Computed values

Calculations on Mgᵢ in InP (charge +2) with HSE06 yield a distance from Mg to P (the 4 nearest P) of 2.54 Å, a stretching force constant between Mg and P (the 4 nearest P) of 3.1 eV/Å², a distance from Mg to In (the 6 nearest In) of 3.11 Å and a stretching force constant between Mg and In (the 6 nearest In) of 1.9 eV/Å².
Calculations on Mg_B in zinc-blende BP (charge -1) with PBEsol yield a distance from Mg to P (the 4 nearest P) of 2.26 Å and a stretching force constant between Mg and P (the 4 nearest P) of 12.1 eV/Å².